Simulation summary

formula  space group  system  theory  remark  result
TaMoSe2Te2  P-6m2  +2.4% uniaxial strain along [1-100]  LDA+SOC  -  density of states within about 0.2 eV of the Fermi energy 0.528 states/eV per atom
VTiSi4  Amm2  -  PET-OMat-S (machine-learned potential)  -  shear modulus (VRH average) 83.48 GPa; polycrystalline Young's modulus (Hill) 209.4 GPa
Ti2RuAl  P4/mmm, no. 123  -  MS2  -  calculated energy gap 0.00 eV
CsKF2  P4/mmm  -  PBE+D3  -  shear modulus (VRH average) 12.61 GPa; polycrystalline Young's modulus (Hill) 32.73 GPa; single-crystal elastic constant C11 44.83 GPa; single-crystal elastic constant C12 25.67 GPa; single-crystal elastic constant C13 11.84 GPa
AlBiSc2O6  R32  -  MACE-MPA-0 (machine-learned potential)  -  lowest zone-centre optic mode frequency (negative when imaginary) -201.1 1/cm
Cu2NiPbS4  I-4  -  DFT-PBEsol  -  density of states within about 0.2 eV of the Fermi energy 0.681 states/eV per atom; shear modulus (VRH average) 14.99 GPa; polycrystalline Young's modulus (Hill) 42.25 GPa; single-crystal elastic constant C11 95.78 GPa; single-crystal elastic constant C12 70.30 GPa; single-crystal elastic constant C13 72.18 GPa
LaRu3Si2  P6/mmm, no. 191  -2.4% (0001) biaxial strain  DFT-PBE  -  strain energy Es 13.96 meV atom⁻¹; average in-plane stress (σxx + σyy)/2 (tensile > 0) -5.135 GPa
FeOCl-type ZrNBr  -  -  rVV10  -  hole conductivity effective mass (directional harmonic mean) 0.736 m₀
GeSSe  -  atomically thin sheet, -1.6% in-plane biaxial strain  RPBE+D3  doubtful  ionization energy 5.37 eV
Sc2InGaAl2N6  C2, no. 5  C2 atomic arrangement with 43% mixed pairs  PET-OMat-S (machine-learned potential)  -  average volume per atom 10.5 Å³ per atom
GeSi2N4  P2_1/m, no. 11  (001)-plane biaxial strain: +2%, cell clamped out of plane  DFT-PBE  -  strain energy Es 13.44 meV atom⁻¹; average in-plane stress (σxx + σyy)/2 (tensile > 0) 9.257 GPa
Ca2CrMoO8  I-4m2, no. 119  -  MACE-MPA-0 (machine-learned potential)  -  average volume per atom 14.9 Å³ per atom
Pb3HfZrTiO9  P3m1, no. 156  -  revPBE  doubtful  conduction-band effective mass 0.44 m₀
YV3ZnO8  Cc, no. 9  -  PBE+U  -  max. atomic spin moment ms 1.850 μB
ZrSnSe4  -  sheet, -0.8% biaxial strain in its plane  PET-OMAD-S (machine-learned potential)  -  strain energy Es 1.149 meV atom⁻¹; average in-plane stress σ2D (+ tensile, − compressive) -0.562 N/m
NdNiO3  Pm-3m, no. 221  -  DFT-PBE  -  formation enthalpy -2.02 eV per atom